Calculated properties

Calculations on the reaction Ru(tmm)(CO)3* → Ru(tmm)(CO)2* + CO* on Al-terminated RuAl(100) precovered with 3.1 CH3CH(CH2)CH3 per nm² (1.61 nm² cell, tmm: trimethylenemethane) with rev-vdW-DF2 yield a dTS(Ru-C), breaking bond of 2.72 Å, an imaginary frequency of the transition state (magnitude, rigid slab) of 75 1/cm, a net Bader charge on the adsorbate in the activated complex of -2.79 e and a ZPE difference between transition state and initial state of 0.00 eV.
With rev-vdW-DF2, we obtain for the reaction Ru(chd)(CO)3* → Ru(chd)(CO)2* + CO* on Ru/Si-terminated CsCl-type RuSi(110) (chd: 1,3-cyclohexadiene) a dTS(Ru-C), breaking bond of 3.21 Å, an imaginary frequency of the transition state (magnitude, rigid slab) of 154 1/cm, a net Bader charge on the adsorbate in the activated complex of -0.47 e and a ZPE difference between transition state and initial state of -0.04 eV.